Simulation summary

Ge3 Si11 in R3m, rhombohedral / optPBE-vdW / harmonic mean of the directional hole effective masses: 0.199 m_e
Ba4 Pd4 Se3 Te1 in Imm2, orthorhombic / HSE06 / harmonic mean of the directional hole effective masses: 0.153 m_e / mixing enthalpy with respect to P63/mmc BaPdTe and P63/mmc BaPdSe: 7.524 meV atom⁻¹
H1 Na1 Se1 in P2₁/m, monoclinic / r2SCAN (remark: doubtful) / harmonic mean of the directional hole effective masses: 0.711 m_e
CsKAgSb in P21/m / PBEsol (remark: doubtful) / harmonic mean of the directional hole effective masses: 1.733 m_e
Co1 O8 S2 Sr1 in C2/m, monoclinic / PBEsol (remark: doubtful) / harmonic mean of the directional hole effective masses: 8.709 m_e
Ba1 Bi1 Ca1 O6 P1 in R3, rhombohedral / r2SCAN / harmonic mean of the directional hole effective masses: 1.652 m_e
Cd1 Na2 O4 Ti1 in I4̄, tetragonal / MS-PBEl / harmonic mean of the directional hole effective masses: 3.007 m_e
Rb5NaS2Te in P4/mmm / PBEsol (remark: doubtful) / harmonic mean of the directional hole effective masses: 2.145 m_e